With optB86b-vdW, we obtain for monoclinic W6AlGa2C3 (tungsten aluminum gallium carbide) (Cm, no. 8) (remark: doubtful: it includes the strain energy of another functional's geometry) an E_form of 0.04 eV per atom. With LDA, we obtain for Sr2BeSb2 (Cmc21) (remark: doubtful: it includes the strain energy of another functional's geometry) an E_form of -0.71 eV per atom. With r2SCAN, we obtain for Mo4N3 (Cmmm) an E_form of -0.37 eV per atom. With LDA, we obtain for tetragonal ZnGa2SnN4 (zinc gallium tin nitride) (I-4, no. 82) (remark: doubtful: it includes the strain energy of another functional's geometry) an E_form of -0.47 eV per atom. With mBEEF, we obtain for hexagonal NbIrGe (niobium iridium germanide) (P-6m2, no. 187) an E_form of -0.64 eV per atom. Calculations on Cs2WO2S2 (C2/c) with LDA (remark: doubtful: it includes the strain energy of another functional's geometry) yield an E_form of -1.79 eV per atom. With r2SCAN, we obtain for ZnSnBi2 (I-42d) an E_form of 0.05 eV per atom. With PET-MAD-S 1.6 (machine-learned potential), we obtain for Ra2Mg4Se5S (C2) an E_form of -1.77 eV per atom.